{"formula": "IrSi₂ (111)", "sg": "#225", "case": "6.6 Å thick film", "xc": "LDA", "remark": "doubtful: it includes the strain energy of another functional's geometry", "γ_surf [J m⁻²]": 1.2}